Crystal	System	Functional	Remark	Result
amorphous InGaZnO4	O atom (neighbours Ga at 1.83 Å (which has 4 O), Zn at 1.87 Å (4 O), Zn at 2.05 Å (5 O), Zn at 2.24 Å (5 O); 3.67 Å from the defect) at an O vacancy holding one H (charge -1; as H on metal; the missing O was bonded to 2 In and 1 Zn; nearest metals In at 2.0 Å, In at 2.1 Å, Zn at 2.4 Å, Ga at 2.8 Å and Ga at 2.9 Å)	LAK on r2SCAN geometries	such values missed their lab check; a learned potential made the glass; metals trap two of the electrons, and in HSE06 such forms are almost never as stable as charge +1; the sign means little, as η is near 1	¹⁷O C_Q 1.71 MHz; asymmetry ηQ of the quadrupole coupling tensor 0.95
amorphous indium gallium zinc oxide with an atomic ratio of In:Ga:Zn = 2:2:1	O atom (bonded to 3 In; 3.49 Å from the defect) at interstitial H (charge -1; as a hydroxyl; nearest metals In at 2.5 Å, Zn at 2.5 Å, In at 2.9 Å, Zn at 3.0 Å and In at 3.2 Å)	LAK on r2SCAN geometries	such values missed their lab check; a learned potential made the glass; metals trap two of the electrons, and in HSE06 such forms are almost never as stable as charge +1; includes a lasting rearrangement of the glass	¹⁷O C_Q 5.05 MHz
amorphous indium-gallium oxide (3:1 In:Ga)	O atom (bonded to 3 In and 1 Ga; to 2 In and 1 Ga without the defect; 3.55 Å from the defect) at interstitial H (charge +1; as a hydroxyl; nearest metals In at 2.5 Å, In at 2.7 Å, In at 2.7 Å, In at 2.9 Å and In at 3.2 Å)	r2SCAN	such values missed their lab check; a learned potential made the glass	¹⁷O C_Q 4.49 MHz; asymmetry ηQ of the quadrupole coupling tensor 0.33
amorphous indium-gallium oxide (1:1 In:Ga)	O atom (bonded to 1 In and 2 Ga at 1.85 to 2.11 Å), defect-free, melt-quenched sample 4	r2SCAN	such values missed their lab check; a learned potential made the glass	¹⁷O C_Q 5.66 MHz; asymmetry ηQ of the quadrupole coupling tensor 0.12
amorphous In-Ga-Zn oxide (In:Ga:Zn = 2:1:1)	O atom (bonded to 3 In and 1 Ga; 3.99 Å from the defect) at interstitial H (charge -1; as a hydroxyl; nearest metals Zn at 2.5 Å, Zn at 2.6 Å, Ga at 2.7 Å, In at 2.8 Å and Ga at 3.0 Å)	LAK on r2SCAN geometries	such values missed their lab check; a learned potential made the glass; the structure isn't a minimum in HSE06; metals trap two of the electrons, and in HSE06 such forms are almost never as stable as charge +1; includes a lasting rearrangement of the glass	¹⁷O C_Q 4.28 MHz
amorphous In-Ga-Zn oxide (In:Ga:Zn = 4:2:3)	O atom (bonded to 2 In and 2 Zn; 2.62 Å from the defect) at an O vacancy holding one H (charge -1; as H on metal; the missing O was bonded to 3 In and 1 Zn; nearest metals In at 1.9 Å, In at 2.2 Å, In at 2.2 Å, In at 2.4 Å and Zn at 2.9 Å)	r2SCAN	such values missed their lab check; a learned potential made the glass; it may ionize in a larger cell; metals trap two of the electrons, and in HSE06 such forms are almost never as stable as charge +1	¹⁷O C_Q 2.94 MHz; asymmetry ηQ of the quadrupole coupling tensor 0.80
amorphous indium gallium zinc oxide with an atomic ratio of In:Ga:Zn = 3:1:1	O atom (bonded to 4 In at 2.14 to 2.35 Å), defect-free, melt-quenched sample 3	r2SCAN with semicore states	such values missed their lab check; a learned potential made the glass; the sign means little, as η is near 1	¹⁷O C_Q -2.79 MHz
amorphous indium gallium zinc oxide with an atomic ratio of In:Ga:Zn = 2:1:2	O atom (bonded to 3 In and 1 Zn at 2.05 to 2.32 Å), defect-free, melt-quenched sample 1	r2SCAN with semicore states	such values missed their lab check; a learned potential made the glass	¹⁷O C_Q -2.91 MHz
amorphous indium gallium zinc oxide with an atomic ratio of In:Ga:Zn = 10:1:1	O atom (bonded to 3 In and 1 Ga; 3.54 Å from the defect) at an O vacancy holding two H (charge +2; as one H on metal and a hydroxyl; the missing O was bonded to 4 In; nearest metals In at 2.1 Å, In at 2.2 Å, In at 2.3 Å, In at 2.3 Å and In at 3.4 Å)	r2SCAN	such values missed their lab check; a learned potential made the glass	¹⁷O C_Q 2.65 MHz; asymmetry ηQ of the quadrupole coupling tensor 0.85
amorphous Ga2O3	O atom (bonded to 3 Ga; 2.69 Å from the defect) at an O vacancy (charge +2; the missing O was bonded to 4 Ga; nearest metals Ga at 2.1 Å, Ga at 2.2 Å, Ga at 2.3 Å, Ga at 2.4 Å and Ga at 3.3 Å)	r2SCAN	such values missed their lab check; a learned potential made the glass	¹⁷O C_Q 6.48 MHz; asymmetry ηQ of the quadrupole coupling tensor 0.07
amorphous In-Zn oxide (In:Zn = 5:1)	O atom (bonded to 1 In and 3 Zn; 3.57 Å from the defect) at an O vacancy (charge 0; the missing O was bonded to 1 In and 2 Zn; nearest metals In at 1.7 Å, Zn at 1.7 Å, Zn at 2.6 Å, In at 3.5 Å and In at 3.6 Å)	LAK on r2SCAN geometries	such values missed their lab check; a learned potential made the glass	¹⁷O C_Q -3.01 MHz
amorphous In-Zn oxide (In:Zn = 1:2)	O atom (bonded to 1 In and 3 Zn at 1.96 to 2.15 Å), defect-free, quenched sample 1	HSE06 on r2SCAN geometries	such values missed their lab check; a learned potential made the glass	¹⁷O C_Q -1.49 MHz
amorphous indium gallium zinc oxide with an atomic ratio of In:Ga:Zn = 1:1:4	O atom (bonded to 1 In, 1 Ga and 2 Zn; 2.86 Å from the defect) at an O vacancy (charge 0; the missing O was bonded to 1 In, 1 Ga and 1 Zn; nearest metals In at 1.1 Å, Zn at 1.8 Å, Ga at 2.9 Å, Zn at 3.1 Å and Zn at 3.3 Å)	LAK on r2SCAN geometries	such values missed their lab check; a learned potential made the glass	¹⁷O C_Q -2.87 MHz
amorphous In2O3	O atom (bonded to 4 In; to 3 In without the defect; 3.36 Å from the defect) at interstitial H (charge -1; as a hydroxyl; nearest metals In at 2.2 Å, In at 2.4 Å, In at 2.5 Å, In at 3.0 Å and In at 3.4 Å)	LAK on r2SCAN geometries	such values missed their lab check; a learned potential made the glass; it may ionize in a larger cell; metals trap two of the electrons, and in HSE06 such forms are almost never as stable as charge +1; the sign means little, as η is near 1	¹⁷O C_Q 1.80 MHz